Computed values

YScInN3 in P3m1, neutral In-on-Sc antisite, 24-atom cell, from the pure elements; DFT (PBEsol); defect formation enthalpy ΔHf 4.41 eV
WMoSe4 in Pmma, neutral Mo-on-Se antisite (next to 2 Mo and 1 W), 24-atom cell, from the pure elements; rVV10; defect formation enthalpy ΔHf 4.74 eV
TiGeSi in F222, no. 22, neutral Ti vacancy (next to 4 Ge and 6 Si), 36-atom cell, chemical potentials of the pure elements; AM05 (remark: doubtful: it includes the strain energy of another functional's geometry); defect formation enthalpy ΔHf 3.78 eV
Ba2TiNbO6 in P4/mmm, no. 123, neutral Ba vacancy, 30-atom cell, chemical potentials of the pure elements; DFT (PBE); defect formation enthalpy ΔHf 3.52 eV
ZrN in P63/mmc, neutral Zr vacancy, under +1.5% of biaxial strain in the (0001) plane, 36-atom cell, Zr-rich; rSCAN (remark: doubtful: it includes the strain energy of another functional's geometry); defect formation enthalpy ΔHf 4.33 eV
WMoGeSi3 in P4mm, neutral W-on-Ge antisite, 24-atom cell, from the pure elements; DFT (PBE); defect formation enthalpy ΔHf 2.77 eV
Sc3Au3Ga8 in C2/m, no. 12, neutral Au vacancy (10-fold site), 28-atom cell, chemical potentials of the pure elements; DFT-LDA (remark: doubtful: it includes the strain energy of another functional's geometry); defect formation enthalpy ΔHf 0.96 eV
GaAl3N4 in P-43m, no. 215, neutral Ga-on-Al antisite defect, 32-atom cell, chemical potentials of the pure elements; PET-OMat-S (machine-learned potential); defect formation enthalpy ΔHf 1.87 eV
Ge2SbAsTe5 in P3m1, no. 156, neutral Te vacancy (next to 3 Sb), 36-atom cell, chemical potentials of the pure elements; DFT-LDA (remark: doubtful: it includes the strain energy of another functional's geometry); defect formation enthalpy ΔHf 1.75 eV
α-bismuth ferrite, neutral Fe vacancy, 40-atom cell, chemical potentials of the pure elements; r2SCAN meta-GGA (remark: doubtful); defect formation enthalpy ΔHf 4.69 eV
indium nitride in F-43m, no. 216, neutral In vacancy, 32-atom simulation cell, In-rich chemical potentials; MACE-MPA-0 (machine-learned potential); defect formation enthalpy ΔHf 4.57 eV
HfGe2SiO8 in P2, no. 3, neutral O vacancy (next to 1 Ge, 1 Hf and 1 Si), 24-atom cell, chemical potentials of the pure elements; r²SCAN+rVV10 (remark: doubtful: it includes the strain energy of another functional's geometry); defect formation enthalpy ΔHf 6.11 eV
GaAl2P3 in P3m1, no. 156, neutral Al vacancy (site 1 of 2), 24-atom cell, chemical potentials of the pure elements; DFT (PBEsol); defect formation enthalpy ΔHf 4.87 eV
Sb4S3Te3 in P-1, no. 2, neutral Te vacancy (3-fold site), 30-atom cell, chemical potentials of the pure elements; DFT (PBE) (remark: doubtful: it includes the strain energy of another functional's geometry); defect formation enthalpy ΔHf 0.88 eV
Cd2SeS in P-4m2, no. 115, neutral Se vacancy (site 2 of 2), 24-atom cell, chemical potentials of the pure elements; DFT-LDA (remark: doubtful: it includes the strain energy of another functional's geometry); defect formation enthalpy ΔHf 2.68 eV
GeSiO4 in C2221, no. 20, neutral native Si interstitial, 24-atom cell, chemical potentials of the pure elements; DFT-LDA (remark: doubtful: it includes the strain energy of another functional's geometry); defect formation enthalpy ΔHf 1.69 eV
VNbS4 in P-6m2, no. 187, neutral S vacancy (next to 3 V), 24-atom cell, chemical potentials of the pure elements; MACE-MPA-0 (machine-learned potential) (remark: doubtful: it includes the strain energy of another functional's geometry); defect formation enthalpy ΔHf 1.37 eV
Ruddlesden–Popper Ba3Zr2O7, neutral Zr vacancy, 24-atom cell, chemical potentials of the pure elements; r2SCAN meta-GGA; defect formation enthalpy ΔHf 16.89 eV
Ge2Si3C5 in P3m1, neutral C vacancy (site 2 of 5), 40-atom cell, from the pure elements; MACE-MPA-0 (machine-learned potential); defect formation enthalpy ΔHf 1.32 eV
MgTaNbO6 in P-421m, no. 113, neutral Mg-on-Ta antisite defect, 36-atom cell, chemical potentials of the pure elements; DFT-LDA (remark: doubtful: it includes the strain energy of another functional's geometry); defect formation enthalpy ΔHf 8.69 eV
ullmannite nickel antimony sulfide, neutral S-on-Sb antisite defect, 24-atom cell, chemical potentials of the pure elements; MACE-MPA-0 (machine-learned potential); defect formation enthalpy ΔHf 0.75 eV
Sb2Se2Te in R3m, no. 160, neutral Sb-on-Se antisite defect (3-fold site), 35-atom cell, chemical potentials of the pure elements; optB88-vdW (remark: doubtful: it includes the strain energy of another functional's geometry); defect formation enthalpy ΔHf 1.12 eV
In5GaP6 in P-4m2, no. 115, neutral Ga-on-In antisite defect (site 3 of 3), 24-atom cell, chemical potentials of the pure elements; MACE-MPA-0 (machine-learned potential); defect formation enthalpy ΔHf -0.29 eV
Ti4HgPbC2 in P-6m2, neutral C vacancy, 32-atom cell, from the pure elements; DFT (PBEsol); defect formation enthalpy ΔHf 3.19 eV